DFT results

| Formula | Symmetry | Case | Method | Remark | Result |
|---|---|---|---|---|---|
| aluminum nitride (AlN) | P63mc | ordered alloy with C substituting for 1 of 8 Al atoms, wurtzite-type Al7CN8, charge-neutral Cm cell, uniaxial tensile stress along [0001] | r²SCAN | the cell distorts with no load, and only one orientation of that was followed | true tensile stress at 1% strain 3.16 GPa; true tensile stress at 2.5% strain 8.14 GPa; true tensile stress at 5% strain 16.4 GPa; true tensile stress at 7.5% strain 24.2 GPa; true tensile stress at 10% strain 30.5 GPa; true tensile stress at 12.5% strain 32.9 GPa |
| amorphous In-Ga oxide (In:Ga = 1:2) | - | O atom (bonded to 3 Ga; to 1 In and 3 Ga without the defect; 2.37 Å from the defect) at an O vacancy holding two H (charge +2; as one H on metal and a hydroxyl; the missing O was bonded to 3 Ga; nearest metals Ga at 2.0 Å, Ga at 2.1 Å, Ga at 2.3 Å, Ga at 2.8 Å and Ga at 3.1 Å) | LAK on r2SCAN geometries | such values missed their lab check; a learned potential made the glass | ¹⁷O quadrupole coupling constant (C_Q) 4.69 MHz |
| wurtzite CdSe (P6₃mc) containing 1.1×10²¹ cm⁻³ of I on the Se site (6.25% substitution) | - | ordered neutral dopants, lattice constants fixed at pristine r2SCAN+rVV10 values | r²SCAN | not checked against measurements | mean linear eigenstrain of the cell 0.935 %; c-axis lattice strain upon cell relaxation 1.180 %; eigenstrain perpendicular to the c axis 0.812 %; ratio of linear lattice strain to dopant concentration, ε/N 8.50 Å³; calculated lattice-strain contribution to the doping-induced band gap change -0.074 eV |
| orthorhombic Hf0.5Zr0.5O2(100) on amorphous SiO2 | - | O atom (bonded to 1 Si at 1.58 Å and 1 Hf at 2.07 Å with an angle of 97°; 4.7 Å from the defect's centre; 0.5 Å into the amorphous SiO2 from the interface) at an O vacancy (charge -2; 3.0 Å into the orthorhombic Hf0.5Zr0.5O2 from the interface) in a stack | r2SCAN ΔSCF on HSE06 geometries | atoms' shifts narrowly missed their lab check; one small model of the interface; the alloy is an ordered stand-in; includes this model's interface dipole | oxygen 1s binding-energy shift relative to the mean line inside defect-free orthorhombic Hf0.5Zr0.5O2 -0.45 eV |
| substrate-free Hf0.5Zr0.5O2 film 6 cation layers thick, cut parallel to the (-111) plane of the monoclinic P21/c crystal | - | Hf and Zr in alternate planes, with 2 H2O taken up on each face, doped with 1 La for Hf and 1 interstitial H per 44 Å² cell, dopants in the outermost cation layer at the face with the higher vacuum level before doping | r2SCAN+rVV10 | not checked against measurements; sensitive to the arrangement of H | ΔE_vac(doped) − ΔE_vac(undoped), both taken as the originally higher-E_vac face minus the originally lower one -0.22 eV |
| H-terminated Si(100)-(2×1) (one H per dimer atom) | - | etch step (*Si)2(*SiH)SiF + HF(g) + H2O(g) → (*Si)(*SiH)SiF2 + *SiH + H2O(g) (HF breaking the Si-Si back bond, with H2O as the proton's relay; doped with P; P in place of a subsurface Si, two bonds from the site), computational cell spanning 1.18 nm² in the surface plane | HSE06-D3(BJ)//r2SCAN+rVV10 | not checked against measurements; a state is metallic, and so sensitive to the k-mesh; for very heavy doping, and the dopant's effect is uncertain by about 0.1 eV; its electronic state is in doubt | reaction energy from separated reactants to separated products 0.01 eV; energy of reaction from infinitely separated reactants to surface-bound products prior to desorption -0.34 eV |
| gas-phase protonolysis TS for TaCl3I2 + HI → TaCl2I3 + HCl | - | on the singlet potential energy surface | ωB97X-D3(BJ) | - | absolute value of the imaginary frequency 621 cm-1; Hirshfeld charge of the first reactant fragment -0.05 e |
| a shorted capacitor of polar (Pca21) Hf0.5Zr0.5O2 (001) between W(110) electrodes | - | 8 cation planes thick, ordered alloy, bcc W strained to fit the film, abrupt single-domain model, polarization counted from cubic fluorite, with Ti in place of the metal of the electrode's first plane at its top interface | PBEsol on r2SCAN+rVV10 geometries | not checked against measurements | E_up − E_down per unit area 0.75 J m⁻² |
| (101) surface of α-cristobalite SiO2 with a single-silanol density of 4.9 nm⁻² | - | etch step (*O)2SiCl2 + HCl(g) + H2O(g) → (*O)SiCl3 + *OH + H2O(g) (HCl breaking the Si-O back bond, with H2O as the proton's relay; once the site has reacted with 1 HCl), computational cell spanning 1.63 nm² in the surface plane | RPBE//r2SCAN+rVV10 | not checked against measurements; a better way to the gas may need less | E_des of the gaseous product 0.26 eV |
| 4H-silicon carbide | - | (S_C–v_C) defect complex, 4H, q = 0, C site (4 × Si at 1.88–1.90 Å) | r²SCAN | such values missed their lab check | initial-state C 1s core-level shift (CLS, binding-energy scale) from pristine bulk for one atom in the shell 3.2 Å from the defect center, higher in value of the shell's 2 site classes 0.31 eV; initial-state shift in C 1s core-electron binding energy (ΔCEBE) from its perfect-crystal value, for a single atom 5.4 Å from the defect center -0.32 eV |
| InAs(110) surface without adsorbates | - | reaction TiCl4 → TiCl3* + Cl* (dissociative adsorption), cell cross-section 1.57 nm² parallel to the surface | RPBE//r2SCAN+rVV10 | r2SCAN+rVV10 missed its lab check on barriers | E_a from the adsorbed state 0.14 eV; transition-state energy relative to the separated reactants 0.44 eV; E_a,rev 0.23 eV; overall barrier height, largest energy difference between any state and a later, higher one 0.44 eV |
| pristine Ru(0001) slab | - | band of the twist of NH2 bonded to two Ru (2 modes per cell) at the reacting site after the step N2H4 → NH2* + NH2* (N2H4 dissociates at its N-N bond), cell covering 1.0 square nanometres | r2SCAN+rVV10 | such values missed their lab check in r2SCAN+rVV10; the product may have lower forms | ω_harm (intensity-weighted mean) 625 cm-1; harmonic band position after H → D exchange 445 cm-1 |
| copper (111) after deposition of 9.1 Cl per nm² onto the bare surface | - | one impact of a neutral 50 eV Ar atom, incident along the normal, aimed at a point 0.1 Å from the highest atom, which is Cl, on a line that passes 0.11 Å from Cl 1.6 Å above the top and 1.10 Å from Cu 0.4 Å below the top, slab at 0 K | RPBE on r2SCAN geometries | not checked against measurements; the adsorbed layer starts crowded, so much of this may come from its strain's release; collision chains can meet their periodic images in this cell; a longer run might end differently; one trajectory, not a mean | net impact-induced energy change after slab relaxation, counting departed species at rest and taking the unimpacted slab plus free projectile as zero -2.18 eV |
| Pt(CH2CHCH2)2 adsorbed on Si-terminated PtSi(011) (axes b < a < c) precovered with 5.7 Cl per nm² | - | 1.58 nm² cell | r2SCAN+rVV10//rev-vdW-DF2 | the same calculation in rev-vdW-DF2 missed its lab check on clean surfaces | adsorption energy E_ads (negative = bound) -0.83 eV; E_ads − E_ads(clean surface), positive if weaker 3.62 eV |
| Mg3CdTe4 | P-43m | Pb_Cd center, atomically ordered alloy | r2SCAN+rVV10 with HSE06 band edges | spin-orbit coupling matters here, and is left out; the host's gap may be too narrow | (1+/0) defect level above the top of the valence band 0.83 eV; (1+/0) defect level below the bottom of the conduction band 1.92 eV |
| O-deficient, La-doped monoclinic Hf0.5Zr0.5O2 (P21/c), 12.5% of cation sites holding La and 3.12% of O sites empty for charge neutrality | - | polar-phase (111) in-plane lattice, ε_∥ = +2%, this phase in its lowest-energy epitaxial orientation, single quasirandom Hf14Zr14La4O62 supercell | GGA-PBEsol | not checked against measurements; the polar phase is strongly distorted | energy above the polar Pca2_1 film 10.4 meV per formula unit |